crystal, space group, system, theory, calculated energy band gap [eV]
CdZn2STe2, P3m1, "(11-20) surface, 6.4 Å film", HSE12, 2.85